Computed values

With PBEsol on rescaled r²SCAN geometries, we obtain for an interstitial F atom (F_{i}) in hexagonal tantalum disilicide (TaSi2) [P6222] (in equilibrium with HF and H2 at 1 bar each, compound phases excluded) (remark: not checked against measurements) a common logarithm of the equilibrium F-to-host atom ratio in solid solution at 100 °C of -56.1, a common logarithm of the equilibrium F-to-host atom ratio in solid solution at 400 °C of -33.1 and a common logarithm of the equilibrium F-to-host atom ratio in solid solution at 800 °C of -22.3.